With r2SCAN with HSE06 band edges, we obtain for a F-on-O substitution in monoclinic KO3S2 (Cc, #9) (4a (0.12, 0.06, 0.44)) an unpaired electron number in the q = +1 state of 0.00, an unpaired electron number in the q = 0 state of 1 and an unpaired electron number in the q = -1 state of 0.00. With r2SCAN+rVV10 with HSE06 band edges, we obtain for a Sn-on-In substitution in tetragonal AgZn2InTe4 (silver zinc indium telluride) (I-42m, #121) an unpaired electron number in the q = +1 state of 0.00, an unpaired electron number in the q = 0 state of 1 and an unpaired electron number in the q = -1 state of 0.00. With r2SCAN with HSE06 band edges, we obtain for a La-on-Ca substitution in burpalite (CaF2Na2O7Si2Zr) (remark: further charges may be stable) an unpaired electron number in the q = +1 state of 0.00 and an unpaired electron number in the q = 0 state of 1. Calculations on Ni on Mg's site in MgZn3S4 (P-43m) with r2SCAN with HSE06 band edges yield an unpaired electron number in the q = +1 state of 3, an unpaired electron number in the q = 0 state of 2 and an unpaired electron number in the q = -1 state of 1.